Calculated properties

At the PET-OMAD-S+D3(BJ) (machine-learned potential) level, Hf4ZrSe10 (#12) shows a lowest optical phonon at the zone centre (negative if imaginary) of 57.29 cm⁻¹.
According to PBEsol, Ta4AuC2As (#187) has a lowest optical phonon at the zone centre (negative if imaginary) of 66.55 cm⁻¹.
According to PBEsol, SrPdSb (I41md) has a lowest optical phonon at the zone centre (negative if imaginary) of 62.17 cm⁻¹.
At the PET-OMat-S (machine-learned potential) level, MoIrAl (#74) shows a lowest optical phonon at the zone centre (negative if imaginary) of 69.57 cm⁻¹.
According to PET-OMat-S (machine-learned potential), Cu3Al4 (#160) has a lowest optical phonon at the zone centre (negative if imaginary) of 52.44 cm⁻¹.
According to PBEsol, Ga6SbAs5 (#157) has a lowest optical phonon at the zone centre (negative if imaginary) of 48.19 cm⁻¹.
According to MACE-MPA-0 (machine-learned potential), NbV5W4 (#123) has a lowest optical phonon at the zone centre (negative if imaginary) of 38.35 cm⁻¹.
According to rVV10, TeAsCl (#186) has a lowest optical phonon at the zone centre (negative if imaginary) of 27.20 cm⁻¹.
According to PET-OMat-S (machine-learned potential), Hf3Mn2Ag (#123) has a lowest optical phonon at the zone centre (negative if imaginary) of 52.12 cm⁻¹.
According to PET-OMAD-S (machine-learned potential), Mg2Ir3Zn6 (#12) has a lowest optical phonon at the zone centre (negative if imaginary) of 53.39 cm⁻¹.
At the PBEsol level, Y2Zn2Al (#127) shows a lowest optical phonon at the zone centre (negative if imaginary) of 73.42 cm⁻¹.
At the PET-OMat-S (machine-learned potential) level, LaPd4Sn2 (I4/mcm) shows a lowest optical phonon at the zone centre (negative if imaginary) of -29.00 cm⁻¹.
According to PBEsol, AuCu2Zn (#139) has a lowest optical phonon at the zone centre (negative if imaginary) of 104.0 cm⁻¹.
At the PET-OMAD-S (machine-learned potential) level, Ca2Cu4SiGe (#164) shows a lowest optical phonon at the zone centre (negative if imaginary) of 54.71 cm⁻¹.
At the MACE-MPA-0 (machine-learned potential) level, In2Al3P3As2 (#44) shows a lowest optical phonon at the zone centre (negative if imaginary) of 54.17 cm⁻¹.
According to PBEsol, PdGa3 (#63) has a lowest optical phonon at the zone centre (negative if imaginary) of 62.83 cm⁻¹.
At the SevenNet-0 (machine-learned potential) level, FeCu2Al4 (#166) shows a lowest optical phonon at the zone centre (negative if imaginary) of 81.19 cm⁻¹.
According to PBEsol, IrPdSi2 (#26) has a lowest optical phonon at the zone centre (negative if imaginary) of 93.02 cm⁻¹.
At the PET-OMAD-S (machine-learned potential) level, V2Mo3 (R-3m) shows a lowest optical phonon at the zone centre (negative if imaginary) of 203.5 cm⁻¹.
At the MACE-MPA-0 (machine-learned potential) level, Ba5Mg (#12) shows a lowest optical phonon at the zone centre (negative if imaginary) of 26.39 cm⁻¹.
According to PBEsol, Ti5O2 (#15) has a lowest optical phonon at the zone centre (negative if imaginary) of 142.1 cm⁻¹.
According to PBEsol, TiTaNbMo6 (#42) has a lowest optical phonon at the zone centre (negative if imaginary) of 135.8 cm⁻¹.
According to PET-OMat-S (machine-learned potential), V5MnRu6 (#65) (remark: not the ground state) has a lowest optical phonon at the zone centre (negative if imaginary) of 75.85 cm⁻¹.
According to rVV10, PoSbBr (P3m1) has a lowest optical phonon at the zone centre (negative if imaginary) of 65.16 cm⁻¹.
At the PBEsol level, NaAcPo2 (#166) shows a lowest optical phonon at the zone centre (negative if imaginary) of 65.11 cm⁻¹, a mean electronic relative permittivity of 8.189 and a long-wavelength refractive index (mean over directions) of 2.862.
According to SevenNet-0 (machine-learned potential), HfFeGe (#139) has a lowest optical phonon at the zone centre (negative if imaginary) of 81.74 cm⁻¹.
According to MEAM (force field), MnFe5Ni6 (#12) has a lowest optical phonon at the zone centre (negative if imaginary) of 48.09 cm⁻¹.
According to PBEsol, MgSnZn2O4 (#8) has a lowest optical phonon at the zone centre (negative if imaginary) of 62.92 cm⁻¹.
At the r2SCAN level, CoCuO3 (#148) shows a lowest optical phonon at the zone centre (negative if imaginary) of 171.2 cm⁻¹.
At the PBEsol level, Pt4NiAg (#123) shows a lowest optical phonon at the zone centre (negative if imaginary) of 56.11 cm⁻¹.
According to EAM (force field), PtPd3Ag2 (#11) has a lowest optical phonon at the zone centre (negative if imaginary) of 55.32 cm⁻¹.
At the PBEsol level, Fe2Ni7 (#162) shows a lowest optical phonon at the zone centre (negative if imaginary) of 128.5 cm⁻¹.